First-principles data

Formula  Symmetry  Case  Theory  Remark  Result
isolated system of one neutral magnesium atom and one neutral silver atom  -  different orbitals for different spins, lowest state found  scalar-relativistic r2SCAN  spin-contaminated, so the true ground state's may differ  difference between the numbers of majority- and minority-spin electrons at 1 Å 1; difference between the numbers of majority- and minority-spin electrons at 1.1 Å 1
Si  Fd-3m  slip by 1/2[1-10] on (111), in the shuffle set, under 3% tensile strain along the plane's normal, counting the work against that constant stress  LDA on r2SCAN geometries  not checked against measurements  unstable stacking energy, atoms relaxed only perpendicular to the fault plane 1556 mJ/m²
free-standing (210) slab of antipolar orthorhombic (Pbca) Hf0.5Zr0.5O2 with 3 cation layers  -  indices based on a 10.0 × 5.2 × 5.1 Å unit cell, layered Hf/Zr ordering, bare surfaces  HSE06 on r2SCAN+rVV10 geometries  not checked against measurements; it may have no barrier to the lower form; only metastable  specific surface energy (mean of both faces) 1.8 J/m^2; energy with respect to the bulk monoclinic (P21/c) phase 1403.6 meV per cation; size of the vacuum-level shift from one face to the other 0.01 eV
gaseous OsMe2  -  name: dimethylosmium  PBE0-D3(BJ)//ωB97X-D3(BJ)  the singlet is spin-contaminated, so the true gap is probably about twice this  singlet energy relative to the triplet (without ZPE) 0.38 eV